Simulation summary

rev-vdW-DF2//r2SCAN+rVV10 predicts that the etch step Br2(g) → Br (on a further H) + Br (on the site's own Ge and its neighbour Ge), with the surface's Ge-Ge (the named bond) and Ge-Ge and Ge-H parted, which frees HBr (the first reaction of Br2 near the Ge-Ge back bond of (*Ge)(*GeH)GeBr2; once the site has reacted with 1 HBr) on Ge(110) covered by 1 ML H (one per top Ge atom) (cell area 1.36 nm²) (remark: not checked against measurements) has a pre-reaction adsorption energy, negative for a bound state of -0.50 eV and a reaction energy from the separated reactants to the product of -1.15 eV.
HSE06-D3(BJ)//r2SCAN+rVV10 with a CCSD(T) cluster correction gives the etch step (*O)3SiCl + H2O(g) → (*O)2SiCl(OH) + *OH (H2O breaking the Si-O back bond) on low-cristobalite SiO2(101) surface with 4.9 Cl per 100 Å² (in-plane cell area of 1.63 nm²) (remark: not checked against measurements) a pre-reaction adsorption energy (negative = favorable) of -0.18 eV and a reaction energy from separated reactants to product of 0.05 eV.
HSE06-D3(BJ)//r2SCAN+rVV10 gives the reaction N-H* + Cu(dmap)2 → N-Cu(dmap)* + Hdmap (first ligand exchange; dmap = 1-dimethylamino-2-propoxo) on β-Si3N4(0001) with mixed NH2 (6.0 per nm²) and NH (6.0 per nm²) termination (surface supercell of 1.50 nm²) (remark: not checked against measurements) an adsorption energy prior to reaction, negative for binding of -0.97 eV, a ΔE_rxn from the separated reactants to the separated products of 0.45 eV, an energy change from the separated reactants to the separated products, at the energetically preferred site found of -0.21 eV, a pre-desorption reaction energy, from separated reactants to adsorbed products of -0.13 eV and a product desorption energy of 0.58 eV.
r2SCAN+rVV10 predicts that the etch step (*Si)2(*SiBr)SiBr + F(g) → (*Si)2SiBrF + *SiBr• (F• breaking the Si-Si dimer bond) on Si(100) 2×1 with both atoms of every dimer bearing one Br (cell area 1.18 nm²) (remark: not checked against measurements) has a pre-reaction adsorption energy, negative for a bound state of -0.84 eV and a minimum ΔE_rxn over the sites sampled (separated reactants → product) of -3.66 eV.
r2SCAN+rVV10 predicts that the reaction GeH4(g) → GeH3* + H* (dissociative adsorption; GeH3 goes to the In atom and H to the As atom) at two bonded surface atoms (bare In and bare As) on clean InAs(110) (1.57 nm² cell) (remark: not checked against measurements) has an adsorption energy prior to reaction, negative for binding of -0.34 eV, a reaction energy relative to the separated reactants of -0.15 eV and a best-site reaction energy, separated reactants to product (best of the sites found) of -0.50 eV.
HSE06-D3(BJ)//r2SCAN+rVV10 predicts that the reaction Sb(CH3)3(g) → Sb(CH3)2* + CH3* (dissociative adsorption; Sb(CH3)2 goes to the P atom and CH3 to the In atom) at two bonded surface atoms (bare In and bare P) on clean InP(111)A-2×2 (1.80 nm² cell) (remark: not checked against measurements) has an adsorption energy prior to reaction, negative for binding of -0.96 eV, a reaction energy relative to the separated reactants of -0.32 eV and a best-site reaction energy, separated reactants to product (best of the sites found) of -0.98 eV.
r2SCAN+rVV10 predicts that the etch step HCl(g) → Cl (on 1 Hf) + H (on 1 O), with the surface's H-O formed, and O-H parted (HCl splitting its H-Cl bond, starting over Hf and O) on hydroxylated monoclinic HfO2(-111) with 2.3×10¹⁴ terminal and 2.3×10¹⁴ bridging OH/cm² (cell area 1.31 nm²) (remark: not checked against measurements) has a pre-reaction adsorption energy, negative for a bound state of -0.61 eV and a reaction energy from the separated reactants to the product of -1.68 eV.
RPBE//r2SCAN+rVV10 gives the reaction Ti(OiPr)4 → Ti(OiPr)3* + OiPr* (dissociative adsorption) on wurtzite-structured ZnO(10-10) with no adsorbates (surface supercell of 1.34 nm²) (remark: not checked against measurements) an adsorption energy prior to reaction, negative for binding of -0.26 eV, a reaction energy relative to the separated reactants of 0.16 eV and a best-site reaction energy, separated reactants to product (best of the sites found) of -0.09 eV.
HSE06-D3(BJ)//r2SCAN+rVV10 predicts that the reaction O-H* + Si(NMe2)4 → O-Si(NMe2)3* + HNMe2 (first ligand exchange) on hydroxylated α-Al2O3(0001), with 15.3 bridging OH per nm² (simulation cell of area 1.37 nm²) (remark: not checked against measurements) has an adsorption energy prior to reaction (negative values indicate binding) of -0.95 eV, a ΔE_rxn (separated reactants → separated products) of -0.62 eV, an E_rxn at the preferred site among those considered (non-interacting reactants to non-interacting products) of -0.69 eV, a pre-desorption reaction energy E_rxn (vs. separated reactants) of -1.11 eV and a gaseous product desorption energy of 0.49 eV.
RPBE//r2SCAN+rVV10 predicts that the reaction TiCl4 → TiCl3* + Cl* (dissociative adsorption) on bare Ag(111) (1.15 nm² cell) (remark: not checked against measurements) has an adsorption energy prior to reaction, negative for binding of 0.53 eV and a reaction energy relative to the separated reactants of 1.18 eV.
HSE06-D3(BJ)//r2SCAN+rVV10 gives the reaction O-H* + SnH4 → O-SnH3* + H2 (first ligand exchange) on hydroxylated rutile SnO2(110), with 4.7 terminal OH and 4.7 bridging OH per nm² (1.29 nm² cell) (remark: not checked against measurements; sensitive to the slab's thickness) an adsorption energy prior to reaction, negative for binding of -0.39 eV, a ΔE_rxn from the separated reactants to the separated products of -0.17 eV, an energy change from the separated reactants to the separated products, at the energetically preferred site found of -0.35 eV, a pre-desorption reaction energy, from separated reactants to adsorbed products of -0.26 eV and a product desorption energy of 0.09 eV.
rev-vdW-DF2//r2SCAN+rVV10 gives the ligand transfer F* + Sn(acac)2 → acac* + SnF(acac), which hands acac to a top In atom (originally bonded to 3 O and 3 F) on surface-fluorinated bixbyite In2O3(111) (F coverage: 3.4 atoms/nm²) (cell area 1.78 nm²) (remark: not checked against measurements; the reagent may bind far more strongly at the surface's O) a pre-reaction adsorption energy, negative for a bound state of -1.09 eV.
HSE06-D3(BJ)//r2SCAN+rVV10 predicts that the etch step CHF3(g) → CF2 (on 1 C and 1 Si) + F (on 1 Si) + H (on 1 C) (CHF3 breaking its C-F bond) on bare (11-20)-oriented 4H-SiC (cell area 1.07 nm²) (remark: not checked against measurements) has a pre-reaction adsorption energy, negative for a bound state of -0.40 eV and a reaction energy from the separated reactants to the product of -3.08 eV.
RPBE//r2SCAN+rVV10 predicts that the etch step CF3I(g) → CF3 (on 1 O and 1 Ti) + I (on 1 Ti), with the surface's Ti-O parted (CF3I breaking its C-I bond) on pristine (001) facet of anatase TiO2 (cell area 1.28 nm²) (remark: not checked against measurements; the surface is metastable, as it has a lower form) has a pre-reaction adsorption energy, negative for a bound state of -0.30 eV and a reaction energy from the separated reactants to the product of -1.39 eV.
rev-vdW-DF2//r2SCAN+rVV10 predicts that the reaction NH3(g) → NH2* + H* (dissociative adsorption; NH2 goes to the In rest atom and H to the In adatom) at an adatom and the nearest rest atom (bare In and bare In) on clean In-adatom InN(0001)-(2×2) surface (surface supercell of 1.30 nm²) (remark: not checked against measurements; its electronic state is in doubt) has an adsorption energy prior to reaction, negative for binding of -1.17 eV.